crystal	symmetry	functional	E_form [eV per atom]
LaRhGa	Amm2	PET-OMat-S (machine-learned potential)	-0.76